Computed values

According to r2SCAN, an O atom (bonded to 1 In, 1 Ga and 2 Zn; to 1 Ga and 2 Zn without the defect; 2.81 Å from the defect) at interstitial H (charge -1; as a hydroxyl; nearest metals Ga at 2.6 Å, Ga at 2.6 Å, Zn at 3.1 Å, Zn at 3.1 Å and Zn at 3.2 Å) in a-InGaZnO4 (cooling rate 3 K/ps) (remark: such values missed their lab check; a learned potential made the glass; metals trap two of the electrons, and in HSE06 such forms are almost never as stable as charge +1; includes a lasting rearrangement of the glass; the sign means little, as η is near 1) has a quadrupole coupling C_Q of ¹⁷O of 2.35 MHz and a field-gradient asymmetry η of 0.94.